monoclinic SnGe2C3 [No. 9], ordered Cc structure by GGA-PBEsol => energy relative to the Imm2 order -1.837 meV/atom
monoclinic Ga2AlSb3 [No. 9] by RPBE (remark: doubtful: it includes the strain energy of another functional's geometry) => energy relative to the Imm2 order 0.006 meV/atom
orthorhombic ordered Sr3Si0.5Ge0.5O [No. 51], Pmma-type order, 33% pairs of dissimilar atoms by MACE-MPA-0 (machine-learned potential) => energy relative to the Imm2 order 1.469 meV/atom
orthorhombic ordered BaSi1.5Ge0.5 [No. 21] by r2SCAN meta-GGA (remark: doubtful: it includes the strain energy of another functional's geometry) => energy relative to the Imm2 order -2.538 meV/atom